Calculated properties

We ran PBE on a (010)-oriented Zn2BeS2Se surface in Imm2, no. 44 (film thickness 16.7 Å) and found that its computed minimum direct energy gap is 2.645 eV.

When a neutral Ga vacancy (V_Ga) in GaInSc2N4 in Cmmm, no. 65 (32-atom host supercell) is calculated with PBE, the average displacement of first-nearest-neighbor atoms away from the defect site is 0.178 Å and the maximum host-atom displacement is 0.220 Å.

We ran PBE on GaAl4As3Sb2 in R3m, no. 160 and found that its formation enthalpy is -0.30 eV/atom.

We ran PBEsol on a slab model of the (001) surface of NiS (slab thickness of about 14 Å) and found that its work function Φ is 5.25 eV.

When a (110)-oriented CoCs3F6 surface in Fm-3m, no. 225 (film thickness 10.2 Å) is calculated with HSE06 (remark: not the ground state; doubtful: the run may have ended in a false, metastable or unconverged electronic or spin state), the ionization potential (IP) is 6.58 eV.

When YScTa2O8 in P2 is calculated with SevenNet-0 (machine-learned potential), the compression modulus is 144 GPa.

When Mo in Im-3m is calculated with PBE, the mean density of states in a window of roughly ±0.4 eV centred on EF is 0.643 states/eV per atom.

We ran PBEsol on FeRu3 in Pm-3m and found that its compression modulus is 296 GPa.

We ran r2SCAN on HgCdS2 in P-4m2, no. 115 and found that its atomic volume is 25.8 Å³/atom.

When a (11-20)-oriented ZnCdCaSb2 surface in P3m1, no. 156 (film thickness 9.1 Å) is calculated with PBEsol, the surface formation energy is 0.52 J/m^2.

We ran SevenNet-l3i5 (machine-learned potential) on neutral H in an interstitial position (H_i) in CdMg3F8 in Pmmm, no. 47 (36-atom simulation cell, with respect to the elemental phases) and found that its formation energy E_f is 1.95 eV.

When a (110)-oriented zinc-blende BP surface in F-43m, no. 216 (film thickness 20.8 Å) is calculated with HSE06, the computed electronic band gap is 1.13 eV. In the lab, bulk BP (F-43m) shows a band gap of 2.0 eV (298 K).